When Be₃PbTeSSe₂ in Cm, #8 is calculated with PBEsol, the compression modulus is 59 GPa.

We ran PBEsol on NaRb₅SOTe in P4mm, #99 and found that its compression modulus is 14 GPa.